DFT results

V3NbO10 (space group P-4m2); r2SCAN+rVV10; energy of formation: -2.5 eV per atom
Cu3PSeS3 (space group Pmn2_1); r2SCAN+rVV10; volume: 18 Å³ per atom
Rb2Cs4C32Te9 (space group Pmm2); r2SCAN+rVV10; energy of formation: -0.2 eV per atom
H6Si2C2O3 (space group C2); r2SCAN+rVV10; barrier to sliding: 3.20 meV/Å²; barrier to sliding, at the harder gap if there are two: 3.20 meV/Å²